compound & space group & method & volume [Å³ per atom] \\
\hline
monoclinic EuSn₅I₁₂ & C2/m, No. 12 & r²SCAN+rVV10 & 41.2 \\
ZnPaMo2O8 & I-4 & r²SCAN+U & 11.3 \\
orthorhombic SrMg₅Au₂ & Immm, No. 71 & r²SCAN & 23.7 \\
La6Ag2Au & P-3m1 & r²SCAN & 30.5 \\
monoclinic K₃TiBr₆ & P2₁/c, No. 14 & r²SCAN+U+rVV10 & 32.3 \\
orthorhombic InCl₂ & Pnna, No. 52 & r²SCAN+rVV10 & 30.1 \\
tetragonal ScMg₃Zn₄ & I4/mmm, No. 139 & r²SCAN & 17.5 \\
triclinic C₁₉H₁₆FN₃O & P-1, No. 2 & r²SCAN+rVV10 & 9.2 \\
Zr5Si2Te2 & Cmce & r²SCAN & 21.0 \\
trigonal Ba₃Mg₂Cu₂Sb₄ & P-3m1, No. 164 & r²SCAN+rVV10 & 30.1 \\
tetragonal SrPdGe₂Si & I4mm, No. 107 & r²SCAN & 19.9 \\
Zr5Sn & P-62m & r²SCAN & 22.9 \\
orthorhombic SnP₂O₆ & C222₁, No. 20 & r²SCAN & 16.4 \\
BaMg2PtGa & P4/mmm & r²SCAN & 25.5 \\
monoclinic K₂Cd(N₃)₄ & C2/m, No. 12 & r²SCAN & 15.9 \\
monoclinic CuF₂·2H₂O & C2/m, No. 12 & r²SCAN+rVV10 & 8.1 \\